formula; symmetry; functional; result
La3Ag3Zn8; Immm; r2SCAN; "ωp 3.40 eV; rms electron group velocity at EF 4.01 ×10⁵ m/s; ρ0 × λ 18.7 ×10⁻¹⁶ Ω m²; minimum unscreened plasma frequency 2.45 eV; largest intraband plasma frequency 4.27 eV; ρ0λ along the best axis 12.5 ×10⁻¹⁶ Ω m²"
Fr2Pu3S6; C2/m; r2SCAN+rVV10; "Pu-6d N(EF) per eV per Pu atom 0.037; Pu-5f N(EF) per eV per Pu atom 1.66; S-3p N(EF) per eV per S atom 0.038"
Zr2CoZn; P4/mmm; r2SCAN; "fractional change in magnetic moment per fractional change in volume 0.87; bulk modulus 121 GPa"
MgCdGa4S8; P-4; r2SCAN+SOC; "SO split-off energy 0.077 eV; spin-splitting energy ΔE (VB) 7 meV; VB spin-splitting coefficient α 0.15 eV Å; conduction-band spin splitting 0.00 meV"
Ca4PtAu3; Pmm2; r2SCAN; "unscreened Drude plasma energy 4.29 eV; minimum unscreened plasma energy over polarizations 3.47 eV; lowest bulk plasmon energy 8.27 eV; absorptance averaged over the solar spectrum in the opaque limit 46 %; light transmittance τv of a 10 nm layer 38 %; hyperbolic spectral bandwidth Δ(ħω) 0.00 eV"
Mg2Pd4Al3; C2/m; r2SCAN; "real part of the relative permittivity at 633 nm -10; imaginary dielectric function ε2(633 nm) 7.8"
Cm2Zr2O7; Fd-3m; r2SCAN shifted to the HSE06 gap; "E_onset (direct absorption, α = 10/μm) 5.77 eV; coefficient of direct absorption for 589 nm light 0.00 per μm; theoretical maximum power conversion efficiency of a 0.5 μm thick solar cell from direct absorption 0.0 %"
lithiophilite (lithium manganese phosphate); -; r2SCAN+U; "elastic constant C11 140 GPa; elastic constant C12 69.9 GPa; elastic constant C13 52.4 GPa; elastic constant C22 172 GPa; elastic constant C23 48.3 GPa; elastic constant C33 172 GPa"
CuMg30TiO32; P4/mmm; HSE06; maximum absolute local magnetic moment on Ti (atomic-sphere integration) 0.68 μ_B
C16H11N2OP; P-1; r2SCAN+rVV10; "electron effective mass in a direction tilted 6 degrees from the a axis 3.2 m_e; effective electron mass at 11° to the b* axis 13 m_e"
Sr2Pt; Pnnm; r2SCAN; "hyperbolic spectral bandwidth Δ(ħω) 0.00 eV; average imaginary part of the interband relative permittivity (800–2500 nm) 24"
Li2SbPO2F6; P1; r2SCAN; "⟨q_Bader⟩(Li) 0.92 e; ⟨q_Bader⟩(Sb) 2.20 e; ⟨q_Bader⟩(P) 3.91 e; ⟨q_Bader⟩(O) -1.56 e; ⟨q_Bader⟩(F) -0.80 e"
Tl2Ti(BO3)2; R-3m; r2SCAN+rVV10; "distance between the nearest boron and oxygen atoms 1.37 Å; distance between the nearest titanium and oxygen atoms 1.95 Å; distance between the nearest thallium and oxygen atoms 2.81 Å"
K2TaF8; P-1; r2SCAN; "separation of the two highest valence bands in the VBM spin channel 0.19 eV; energy distance to the opposite-spin VBM 0.46 eV"
Y6Bi3SbAs2; C2/m; r2SCAN+rVV10; elastic constant C46 -9.6 GPa
MgTiIrGa; F-43m; HSE06; calculated bandgap energy 0.00 eV
VPd4Cu; Pmmm; r2SCAN; average on-site plus induced spin moment μs per V 1.44 μ_B
Au6Zn5Al; C2/m; r2SCAN; "L* 87; CIELAB a* (+ red, − green) 0.00; CIELAB b* -2; C*ab 2"
Hf2ZrInN; P4/mmm; r2SCAN; "spectral reflectance R(λ) at 450 nm 56 %; spectral reflectance R(λ) at 550 nm 50 %; spectral reflectance R(λ) at 633 nm 41 %; spectral reflectance R(λ) at 650 nm 41 %"
Y3Au3Al8; C2/m; r2SCAN; "spectral reflectance R(λ) at 450 nm 56 %; spectral reflectance R(λ) at 550 nm 57 %; spectral reflectance R(λ) at 633 nm 57 %; spectral reflectance R(λ) at 650 nm 57 %"
Fr2(OH)Cl; P2_1/m; HSE06; "calculated minimum direct energy gap 4.75 eV; calculated SOC-corrected band gap 4.40 eV; calculated minimum direct band gap with spin-orbit coupling 4.64 eV"
Sn2BiAs; R-3m; r2SCAN+rVV10; "hyperbolic spectral bandwidth Δ(ħω) 0.00 eV; average imaginary part of the interband relative permittivity (800–2500 nm) 56"
Sr6YCr(BO3)6; R-3; r2SCAN+U shifted to the HSE06 gap; "ordinary refractive index at 589 nm 1.74; n (E ∥ c, λ = 589 nm) 1.76"
C28H34Cl4Cu2N4O2; P1; r2SCAN+rVV10; "⟨q_Bader⟩(N) -1.30 e; ⟨q_Bader⟩(H) 0.10 e; ⟨q_Bader⟩(Cu) 1.07 e; ⟨q_Bader⟩(C) 0.16 e; ⟨q_Bader⟩(O) -1.22 e; ⟨q_Bader⟩(Cl) -0.64 e"
Lu4PuN5; I4/mmm; r2SCAN; "Lu-5d N(EF) per eV per Lu atom 0.029; Lu-4f N(EF) per eV per Lu atom 0.001; Pu-6d N(EF) per eV per Pu atom 0.081; Pu-5f N(EF) per eV per Pu atom 0.21; N-2p N(EF) per eV per N atom 0.014"
Zr2NiRu; P4/mmm; r2SCAN; cell volume per atom 16.9 Å3/atom
Sc2OSe2; Ibam; r2SCAN; "⟨q_Bader⟩(Sc) 1.90 e; ⟨q_Bader⟩(O) -1.38 e; ⟨q_Bader⟩(Se) -1.21 e"
Mn2MoGa; P4/mmm; r2SCAN; "Mn-3d N(EF) per eV per Mn atom 0.49; Mo-4d N(EF) per eV per Mo atom 1.07; Ga-4s N(EF) per eV per Ga atom 0.033; Ga-4p N(EF) per eV per Ga atom 0.16"
C5H12BrNO; P2_1/m; r2SCAN+rVV10 shifted to the HSE06 gap; "refractive index at 589 nm in a direction 5° from the a axis 1.59; refractive index nb at 589 nm 1.61; principal refractive index at 589 nm (axis nearly normal to the ab plane) 1.63"
LiNpS2; I4_1/amd; r2SCAN; "6d orbital population per Np atom (occupied states) 2.0; 5f orbital population per Np atom (occupied states) 4.2; occupied Np 5f band center relative to the valence band maximum -0.81 eV; 3p orbital population per S atom (occupied states) 4.7; occupied S 3p band center relative to the valence band maximum -3.55 eV"
Hf6AuSb2; P-62m; r2SCAN; "distance between the nearest hafnium and gold atoms 2.71 Å; distance between the nearest hafnium and antimony atoms 2.93 Å"
Ag4RhF7; F-43m; r2SCAN; "4d orbital population per Ag atom (occupied states) 9.9; occupied Ag 4d band center relative to the valence band maximum -2.07 eV; 4d orbital population per Rh atom (occupied states) 7.0; occupied Rh 4d band center relative to the valence band maximum -1.71 eV; 2p orbital population per F atom (occupied states) 5.7; occupied F 2p band center relative to the valence band maximum -4.45 eV"